Compound & System & Method & Remark & ΔE_ads (negative for stable adsorption) [eV] & Adsorption energy penalty vs. the clean surface (positive = weaker binding) [eV] \\
\hline
HCHO on F/Mo(110) at an F precoverage of 10.7 atoms/nm² & 1.12 nm² of surface per periodic cell & r2SCAN+rVV10//rev-vdW-DF2 & the same calculation in rev-vdW-DF2 missed its lab check on clean surfaces; the layer rearranges into a higher form than its reference, and a lower one may exist; the layer has a lower arrangement that the search missed & -2.30 & 0.38 \\